PBE0-D3(BJ)//ωB97X-D3(BJ) run on gaseous FeO2, name: iron dioxide (remark: the triplet is spin-contaminated, so the true gap may differ much; a ground state's spin is unsure) finished: triplet–quintet electronic energy gap, E(triplet) − E(quintet) = 0.21 eV